| compound | space group | functional | mean atomic volume [Å³/atom] |
|---|---|---|---|
| ordered In<sub>0.75</sub>Ga<sub>0.25</sub>As<sub>0.5</sub>Sb<sub>0.5</sub> | Pmm2, no. 25 | DFT (r2SCAN) | 30.2 |
| Co3 Ir2 Rh1 | Pmm2, no. 25 | PET-OMat-S (machine-learned potential) | 12.7 |
| Nb3 S10 V1 | Pm, no. 6 | HSE06+D3 | 27.9 |
| Al1 Nb2 V3 | P6<sub>3</sub>/mmc, no. 194 | DFT (r2SCAN) | 15.2 |
| As2 Ga3 In3 Sb4 | C222, no. 21 | SevenNet-l3i5 (machine-learned potential) | 24.8 |
| ordered In<sub>0.5</sub>Al<sub>0.25</sub>Ga<sub>0.25</sub>Ag<sub>3</sub> | I4/mmm, no. 139 | DFT (r2SCAN) | 17.6 |
| HfZrPtAu | P4mm | r2SCAN+SOC | 19.0 |
| As3 Bi1 Mg4 Rb4 | I4mm, no. 107 | DFT (PBEsol) | 30.0 |
| ordered Cs<sub>2</sub>Te<sub>2.5</sub>Se<sub>0.5</sub> | Cm, no. 8 | DFT (r2SCAN) | 46.5 |
| Mg2 Rh3 Si1 | Cmmm, no. 65 | PET-OMAD-S (machine-learned potential) | 13.7 |
| ordered ZrS<sub>0.5</sub>Se<sub>1.5</sub> | Pmn2<sub>1</sub>, no. 31 | r2SCAN+rVV10 | 25.4 |
| ordered Zr<sub>0.5</sub>Ti<sub>0.5</sub>GeO<sub>4</sub> | I-4, no. 82 | hybrid DFT (HSE06) | 9.9 |